{"compound": "B2 ThTe", "system": "face: (1 0 0)", "method": "r2SCAN+rVV10", "surface energy γ of the (100) face with its energetically favored termination [J m-2]": 0.75, "electron work function ϕ of the (100) facet in its energetically favoured termination [eV]": 5.01}
{"compound": "LiNb3O3", "space_group": "Pm-3m", "system": "face: (1 0 0)", "method": "r2SCAN", "surface energy γ of the (100) face with its energetically favored termination [J m-2]": 0.34, "electron work function ϕ of the (100) facet in its energetically favoured termination [eV]": 2.24}